Computed values

According to r2SCAN, MgMnIn4S8 (space group R3m) (remark: not the ground state) has a density of states within about 0.4 eV of the Fermi level of 0.059 states/eV per atom, a spin polarisation near the Fermi level of 95.32 % and a largest spin moment on one atom of 4.371 μB.
At the AK13 level, CsSrSb (space group #129) (remark: doubtful) shows a mean electron mass of 1.42 m_e.
According to r2SCAN, YSc₂Hf₃N₆ (space group #12) has a density of states within about 0.4 eV of the Fermi level of 0.207 states/eV per atom.
At the MS-PBEl level, a neutral yttrium vacancy (next to 2 As, 1 Ga and 3 Se) in Y₆GaAs₂Se₃ (space group #12) (36-atom supercell, elemental reference states) (remark: doubtful: it includes the strain energy of another functional's geometry) shows a defect formation energy of 3.10 eV.